Simulation summary

| Crystal | System | Functional | Remark | Core-level In 3d binding-energy shift (relative to its element's mean in the defect-free film) [eV] |
|---|---|---|---|---|
| InGaZnO$_{4}$ (amorphous, quench rate = 3 K/ps) | In atom (neighbours O at 2.10, 2.15, 2.23, 2.32 and 2.50 Å; H at 1.77 Å; nearest metal Zn at 2.78 Å; 1.77 Å from the defect) at an O vacancy holding one H (charge -1; as H on metal; the missing O was bonded to 2 In and 1 Ga; nearest metals Ga at 1.7 Å, In at 1.8 Å, In at 2.2 Å, Ga at 3.3 Å and Zn at 3.5 Å) | r2SCAN ΔSCF | not checked against measurements; a learned potential made the glass; it may ionize in a larger cell; metals trap two of the electrons, and in HSE06 such forms are almost never as stable as charge +1; without the cell's charged background, about 0.2 eV higher per unit of positive charge | -0.29 |